Computed values

According to optB88-vdW, Ta2WMo2 [Fmm2] has an electronic density of states near the Fermi level (within about 0.2 eV) of 0.567 states/eV per atom.

At the r2SCAN+D3(BJ)-ATM level, a (110) slab of La4AgIn [P4/mmm] (8.3 Å thick layer) shows a surface energy of 0.86 J/m2.

According to r2SCAN+SOC, the (110) surface of TiNbCN [I41md] (7.7 Å film) (remark: doubtful: it includes the strain energy of another functional's geometry) has a surface energy of 3.15 J/m2.

At the HSE06 level, Sn on the Al site (SnAl) (11-fold site) in Pt2Al3 [P-3m1] (on 1 of 27 sublattice sites) shows an electronic density of states near the Fermi level (within about 0.4 eV) of 0.157 states/eV per atom.

At the Stillinger-Weber (force field) level, CdZn5Se4Te2 [P31m] shows an elastic stiffness coefficient c44 of 29.18 GPa, a Poisson's ratio (Voigt–Reuss–Hill average) of 0.300, a polycrystalline P-wave velocity of 4.542 km/s, a vt (polycrystal) of 2.428 km/s and a θD^el of 274.2 K.

At the SOGGA level, TiAl3Cu12 [Fmm2] (remark: doubtful: it includes the strain energy of another functional's geometry) shows a formation energy per atom of -0.17 eV/atom.

According to HISS, a thin film exposing the (010) face of La2YRhPd2Sn3 (approximately 13 Å in thickness, {10-10}-oriented in the parent hexagonal frame, lutetium in place of the outermost lanthanum) has an electronic density of states near the Fermi level (within about 0.2 eV) of 0.410 states/eV per atom.

At the PBEsol level, Li on the Si site (LiSi) in SiO2 [P6322] (on 1 of 12 sublattice sites) shows a net μ_spin per cell of 3 μB and a largest on-site spin moment of 0.494 μB.

At the BLYP level, a (100) slab of TiIr2Ga [I4/mmm] (8.1 Å thick layer) shows a workfunction of 4.14 eV.

According to HISS, Na on the In site (NaIn) in A15 Nb3In (on 1 of 8 sublattice sites) has an electronic density of states near the Fermi level (within about 0.4 eV) of 0.798 states/eV per atom.

According to HSE06, the (010) surface of NbFeGe [Pnma] (9.5 Å film) has a calculated Eg of 0.00 eV.

At the r2SCAN level, a (100) slab of Ti2Ni2Al [P4/mbm] (10.1 Å thick layer) shows an average nearest-neighbor distance ⟨dNN⟩ of 2.459 Å, a vertical distance between the film's topmost and bottommost nuclei of 8.692 Å and a shortest nearest-neighbor distance of 2.375 Å.

According to r2SCAN, Y4P3Sb [Cmmm] has an electronic density of states near the Fermi level (within about 0.4 eV) of 0.105 states/eV per atom.

At the r2SCAN+SOC level, the (10-10) surface of ThPtIn [P-62m] (19.5 Å film) shows an electronic density of states near the Fermi level (within about 0.2 eV) of 0.589 states/eV per atom.

At the r2SCAN level, a neutral missing P atom (VP) (site 3 of 7) in Ga5Al2P7 [R3m] (42-atom host supercell, chemical potentials taken from the elemental phases) shows an energy of formation of 3.95 eV.

According to r2SCAN, a neutral Cd vacancy (site 4 of 5) in Cd5ZnS3Se3 [Pm] (24-atom cell, from the pure elements) has an energy of formation of 4.05 eV.

According to LAK, NiAs-type PtSn [P63/mmc] has an electronic density of states near the Fermi level (within about 0.4 eV) of 0.348 states/eV per atom.

According to PBEsol, Sc5Co4Ga [P4/mmm] has a K0 of 115 GPa.

At the LDA level, a neutral missing Cu atom (VCu) (4-fold site) in Sr2AgCu3P4 [P-4m2] (periodic cell with 30 atoms) shows an electronic density of states near the Fermi level (within about 0.4 eV) of 0.383 states/eV per atom.

According to PBEsol, a (101) slab of IrNi5Zn4 [P4/mmm] (7.8 Å thick layer) has an electronic density of states near the Fermi level (within about 0.2 eV) of 0.816 states/eV per atom.

According to r2SCAN, a neutral Al vacancy (14-fold site) in CaNi4Al8 [C2/m] (26-atom cell) has an average outward displacement of the defect's nearest neighbors of 0.007 Å and a largest displacement magnitude among host-lattice atoms of 0.263 Å.

According to r2SCAN, a (11-20) slab of Cd3ZnS2Te2 [P3m1] (10.7 Å thick layer) has a calculated Eg of 1.75 eV.

According to LDA, RbPt2Se2S [C2/m] (remark: doubtful: it includes the strain energy of another functional's geometry) has a formation energy per atom of -0.64 eV/atom.

At the mBEEF level, a (110) slab of NiAu4 [I4/m] (8.9 Å thick layer) shows an electronic density of states near the Fermi level (within about 0.2 eV) of 0.626 states/eV per atom.

At the DD-RSH-CAM level, Mg2SeTe [Cm] shows a calculated width of the largest electronic gap close to EF of 3.572 eV and a calculated energy of the lowest unoccupied state relative to the highest occupied state of 3.572 eV.

According to r2SCAN+rVV10, a neutral F interstitial defect (F_i) in CdSbO3 [R3] (periodic cell with 30 atoms) (remark: doubtful) has a net μ_spin per cell of 0.122 μB and a largest on-site spin moment of 0.023 μB.

At the TPSS level, Ta substituting for As in Cu3AsS4 [P-43m] (1 in 4) (remark: doubtful: the average over energy may be far from the value at the Fermi level itself, and can even change the other way) shows an electronic density of states near the Fermi level (within about 0.4 eV) of 0.366 states/eV per atom.

According to PET-MAD-S 1.6 (machine-learned potential), Fr2RbSb [P63/mmc] has a volume of 53.3 Å³/atom.

At the LAK level, Al3Ga3N5P [P1] shows a median optical transition energy E_med of 7.805 eV.

According to r2SCAN, a neutral Hf-on-Al antisite defect (HfAl) in HfPd5Al [P4/mmm] (periodic cell with 56 atoms) has an electronic density of states near the Fermi level (within about 0.4 eV) of 0.179 states/eV per atom.

According to vdW-DF2, a neutral missing H atom (VH) (site 1 of 2) in Li2H4O2BrI [Pmm2] (periodic cell with 40 atoms) has a net μ_spin per cell of 1 μB and a largest on-site spin moment of 0.316 μB.

At the HSE12 level, K2MnGeF6 [R-3] shows a largest on-site spin moment of 4.446 μB.